Computed values

La₆In₂C (Fm-3m, no. 225) by vdW-DF2 -> DOS within ~0.4 eV of E_F 1.091 states/eV per atom
AgTeI (C2/m, no. 12), (100) slab, 10.9 Å film by LDA (remark: doubtful: it includes the strain energy of another functional's geometry) -> E_surf 0.2 J/m2
ordered CdS₀.₅Se₀.₅ (Pmmn, no. 59), (100) slab, 7.8 Å film by r2SCAN+D3(BJ)-ATM -> E_surf 0.7 J/m2
NbMo2 (P-3m1) by LDA -> DOS within ~0.2 eV of E_F 0.592 states/eV per atom
Np2Se5 (P42/nmc), (001) surface, 10.3 Å film by rVV10 -> work function Φ 4.5 eV
PdCoIn₄ (P4/mmm, no. 123) by PET-OMat-S (machine-learned potential) -> volume 21 Å^3/atom
CaMg₅Se₆ (C2/m, no. 12) by GGA-PBEsol (remark: without LO-TO splitting) -> top zone-centre optical mode 314 cm⁻¹
MgSc₃Au₂ (Pmc2₁, no. 26), In atom occupying a Mg lattice site (In_Mg), 1 in 4 by HSE -> DOS within ~0.4 eV of E_F 0.427 states/eV per atom